hexagonal C (0001)/monoclinic Cu₂GeSe₃ (010) Schottky contact
functional: r2SCAN+rVV10 with HSE06 band edges
remark: this method failed a lab check: a barrier's change between two metals on one substrate
n-SBH: -0.12 eV
p-SBH: 0.60 eV

cubic Nb₃Pt (111)/hexagonal BN (0001) junction
functional: r2SCAN+rVV10
d_min (film–substrate): 2.37 Å
interfacial dipole: 0.95 eV

VNi2Ga on Cd2SeTe(110)
functional: r2SCAN with HSE06 band edges
remark: this method failed its lab check
n-SBH: -0.24 eV
p-SBH: 1.34 eV

cubic PdCu₃ (100)/trigonal Hf₂N₂S (011̄1) Schottky contact
functional: r2SCAN+rVV10 with HSE06 band edges
remark: this method failed a lab check: a barrier's change between two metals on one substrate
n-SBH: 0.60 eV
p-SBH: 1.15 eV

ML TiS₃/ZrSiS
functional: r2SCAN+rVV10 with HSE06 band edges
remark: this method failed a lab check: a barrier's change between two contacts, against spectra
n-SBH: 0.324 eV
p-SBH: 0.791 eV

hexagonal Ta₂AlC (0001)/orthorhombic SrSnO₃ (001) junction
functional: r2SCAN+rVV10
d_min (film–substrate): 2.06 Å
interfacial dipole: 1.05 eV

cubic CoSi (100)/cubic CsPbBr₃ (100) junction
functional: r2SCAN+rVV10
d_min (film–substrate): 2.51 Å
interfacial dipole: 0.55 eV

cubic Fe₄N (100)/simple cubic Po (100) junction
functional: r2SCAN+rVV10
work of separation: 2.35 J/m2
d_min (film–substrate): 2.61 Å
ΔΦ (film relative to the substrate): -0.19 eV

α-CaF₂ (110)/face-centered cubic Pt (110) junction
functional: r2SCAN+rVV10
remark: this method missed its lab check
cross-plane DC dielectric constant of the film: 6.92

Pm-3m MgAg(100) on I41/amd Zr9S2(001)
functional: r2SCAN+rVV10
work of separation: 2.87 J/m2
d_min (film–substrate): 2.82 Å
ΔΦ (film relative to the substrate): 0.56 eV

tetragonal AlInP₂ (100) [zincblende (110)]/cubic K₂PtCl₆ (110) stack
functional: r2SCAN+rVV10 with HSE06 band edges
valence-band edge of the film above that of the substrate: 1.63 eV
conduction-band edge of the film above that of the substrate: 0.89 eV

stannite-type Cu₂CdGeTe₄ (001)/orthorhombic BaCeO₃ (010) junction
functional: r2SCAN+rVV10
work of separation: 0.75 J/m2
d_min (film–substrate): 1.89 Å
interfacial dipole: 1.94 eV

a-Y₀.₈Sr₀.₂O₁.₄/Si
functional: r²SCAN
remark: a learned potential made the glass; this method failed its lab check
density of the insulating layer: 4.708 g cm⁻³
insulator ε_∞: 3.617

Ti3Sb on H-terminated diamond(001)
functional: r2SCAN with HSE06 band edges
remark: this method failed its lab check
n-SBH: 4.89 eV
p-SBH: 0.40 eV

tetragonal LaOCl (001)/body-centered cubic Nb (110) junction
functional: r2SCAN+rVV10
remark: this method missed its lab check
bulk-crystal DC dielectric constant of the film material in the thickness direction: 10.5
bulk electronic dielectric constant of the film material normal to the interface: 3.95

antiferroelectric PbZrO₃ (100)/monoclinic As₂S₃ (010) junction
functional: r2SCAN+rVV10
work of separation: 0.48 J/m2
d_min (film–substrate): 1.81 Å
interfacial dipole: -0.98 eV

NbCo2Ga on 3C-SiC(110)
functional: r²SCAN
γ_int: 2.19 J/m2

Al in place of Si at the interface of CoSi2(001) on Si(001), sevenfold, 1.69×10¹⁴ per cm²
functional: r²SCAN
remark: another sort of site lies lower; an idealized interface; this method failed its lab check
barrier height for electrons (Φ_B,n): 0.51 eV
p-type SBH: 0.26 eV

I4/mmm Ba4As2O(101) on I-42d CuBSe2(103)
functional: r2SCAN+rVV10 with HSE06 band edges
valence-band edge of the film above that of the substrate: 0.97 eV
conduction-band edge of the film above that of the substrate: -0.25 eV

I41/amd Mo2N(001) on Cmc21 BaZnF4(010)
functional: r2SCAN+rVV10 with HSE06 band edges
remark: this method failed a lab check: a barrier's change between two metals on one substrate
n-SBH: 0.61 eV
p-SBH: 6.56 eV

largely disordered Sr deposited on a-HfSiO₄, with 7 interfacial O atoms per nm²
functional: r2SCAN with HSE06 band edges
remark: a learned potential made the glass; doubtful
p-SBH: 5.042 eV

film of Ga (010) on Al₂O₃ (0001) (corundum type)
functional: r2SCAN+rVV10 with HSE06 band edges
n-SBH: 4.73 eV

Pd/GaAs junction, Pd(001) on GaAs(001), with Sb_As at the interface, 1.56×10¹⁴ per cm²
functional: HSE06
remark: an idealized interface; the same calculation in r2SCAN failed its lab check on Si and Ge
energy difference ΔE (As site in the bulk-like region of GaAs minus main interfacial site): 0.24 eV
impurity energy on the As sublattice in the fourth atomic plane of GaAs, referenced to the principal interfacial site: 0.22 eV
energy at the As site in the second atomic layer of GaAs relative to the main interface site: 0.00 eV

a-B₀.₇Ga₀.₃O₁.₅/ML MoS₂
functional: r2SCAN with hybrid band edges
remark: a learned potential made the glass; this method failed its lab check
electron tunneling barrier: 2.111 eV
hole tunneling barrier: 3.804 eV

crystalline AlCr deposited on a-Al₂O₃, with 7 interfacial O atoms per nm²
functional: r2SCAN with HSE06 band edges
remark: a learned potential made the glass; doubtful
p-SBH: 4.756 eV

monolayer PbI2 on TiS2
functional: r2SCAN+rVV10
unrelaxed interfacial cleavage energy: 0.198 J/m2
vertical separation d_z at the interface: 3.444 Å
contact work function: 6.008 eV
shift of the vacuum level caused by the 2D overlayer: -0.199 eV

YIn3 on Si(001)
functional: r²SCAN
γ_int: 0.69 J/m2

crystalline Ti₃AlN₄ deposited on a-ZrO₂, with 2 interfacial O atoms per nm²
functional: r2SCAN with HSE06 band edges
remark: a learned potential made the glass; doubtful
p-SBH: 3.865 eV

orthorhombic CaB₂O₄ (001)/cubic SrCl₂ (110) stack
functional: r2SCAN+rVV10 with HSE06 band edges
valence-band edge of the film above that of the substrate: 0.17 eV
conduction-band edge of the film above that of the substrate: 0.74 eV

F-43m NbFeSb(100) on Fm-3m MgO(100)
functional: r2SCAN+rVV10
work of separation: 1.13 J/m2
d_min (film–substrate): 1.92 Å
interfacial dipole: 0.84 eV

MoTeS on MoS2
functional: HSE06 with r2SCAN's spin-orbit shift
calculated band gap E_g of the bottom layer: 2.074 eV
calculated band gap E_g of the top layer: 1.490 eV

a-ErPrO₃/AlGaAs₂
functional: r2SCAN with hybrid band edges
remark: a learned potential made the glass; this method failed its lab check; 4f levels left out
electron tunneling barrier: 1.055 eV
hole tunneling barrier: 2.40 eV